DFT results

r2SCAN+U predicts that Na7Fe3O8 (P-1, No. 2) has a B/G ratio of 2.05, a longitudinal wave velocity of 5.55 km/s, a S-wave velocity V_S of 3.01 km/s, a Debye sound velocity v_D of 3.36 km/s, a T_Debye of 421 K and a lower limit of lattice thermal conductivity of 1.1 W/(m K).

r2SCAN gives Mg2PdPt5 (Pbam, No. 55) (remark: metallic, and in good metals electrons carry most of the heat) a B/G ratio of 2.61, a longitudinal wave velocity of 4.34 km/s, a S-wave velocity V_S of 2.19 km/s, a Debye sound velocity v_D of 2.45 km/s, a T_Debye of 295 K and a lower limit of lattice thermal conductivity of 0.79 W/(m K).

r2SCAN gives CaMg2Cu (Cmcm, No. 63) (remark: metallic, and in good metals electrons carry most of the heat) a B/G ratio of 1.93, a longitudinal wave velocity of 4.98 km/s, a S-wave velocity V_S of 2.76 km/s, a Debye sound velocity v_D of 3.07 km/s, a T_Debye of 322 K and a lower limit of lattice thermal conductivity of 0.72 W/(m K).

r2SCAN+rVV10 predicts that C13H5Cl4N2S (P-1, No. 2) has a B/G ratio of 2.10, a longitudinal wave velocity of 3.40 km/s, a S-wave velocity V_S of 1.84 km/s, a Debye sound velocity v_D of 2.05 km/s, a T_Debye of 260 K and a lower limit of lattice thermal conductivity of 0.72 W/(m K).

r2SCAN gives Sc2FePt9 (P4/mmm, No. 123) (remark: metallic, and in good metals electrons carry most of the heat) a B/G ratio of 2.34, a longitudinal wave velocity of 4.58 km/s, a S-wave velocity V_S of 2.39 km/s, a Debye sound velocity v_D of 2.67 km/s, a T_Debye of 320 K and a lower limit of lattice thermal conductivity of 0.84 W/(m K).

r2SCAN+rVV10 predicts that In4Se3S2 (C2/m) (remark: metallic, and in good metals electrons carry most of the heat) has a B/G ratio of 1.90, a longitudinal wave velocity of 3.89 km/s, a S-wave velocity V_S of 2.16 km/s, a Debye sound velocity v_D of 2.41 km/s, a T_Debye of 247 K and a lower limit of lattice thermal conductivity of 0.54 W/(m K).

r2SCAN+rVV10 predicts that C12H16N4NiO4S (C2/c) has a B/G ratio of 2.59, a longitudinal wave velocity of 3.98 km/s, a S-wave velocity V_S of 2.01 km/s, a Debye sound velocity v_D of 2.25 km/s, a T_Debye of 318 K and a lower limit of lattice thermal conductivity of 1.0 W/(m K).

r2SCAN predicts that Y8CoIn3 (P63mc) (remark: metallic, and in good metals electrons carry most of the heat) has a B/G ratio of 1.71, a longitudinal wave velocity of 4.16 km/s, a S-wave velocity V_S of 2.39 km/s, a Debye sound velocity v_D of 2.65 km/s, a T_Debye of 262 K and a lower limit of lattice thermal conductivity of 0.55 W/(m K).

r2SCAN predicts that Y2Sc3Sn4 (P21/c) (remark: metallic, and in good metals electrons carry most of the heat) has a B/G ratio of 1.62, a longitudinal wave velocity of 4.79 km/s, a S-wave velocity V_S of 2.78 km/s, a Debye sound velocity v_D of 3.09 km/s, a T_Debye of 314 K and a lower limit of lattice thermal conductivity of 0.67 W/(m K).

r2SCAN gives α-NaFeO2-type SrHfN2 a B/G ratio of 1.36, a longitudinal wave velocity of 6.23 km/s, a S-wave velocity V_S of 3.80 km/s, a Debye sound velocity v_D of 4.19 km/s, a T_Debye of 515 K and a lower limit of lattice thermal conductivity of 1.3 W/(m K).

r2SCAN+rVV10 gives Tl2PbHfS4 (C2/c, No. 15) a B/G ratio of 1.92, a longitudinal wave velocity of 3.31 km/s, a S-wave velocity V_S of 1.83 km/s, a Debye sound velocity v_D of 2.04 km/s, a T_Debye of 207 K and a lower limit of lattice thermal conductivity of 0.45 W/(m K).

r2SCAN predicts that BaMg6Ga2 (P4/mmm, No. 123) (remark: metallic, and in good metals electrons carry most of the heat) has a B/G ratio of 1.50, a longitudinal wave velocity of 4.84 km/s, a S-wave velocity V_S of 2.87 km/s, a Debye sound velocity v_D of 3.18 km/s, a T_Debye of 327 K and a lower limit of lattice thermal conductivity of 0.70 W/(m K).